First-principles data

Calculations on Mn_i in Si (charge +1, spin 2, about C3v symmetry, nucleus: Mn with 10 Si at 2.40 to 2.78 Å, part of the defect and with the most spin) with PBEsol on HSE06 geometries (remark: not checked against measurements) yield a nuclear quadrupole coupling constant of ⁵⁵Mn of -28.2 MHz.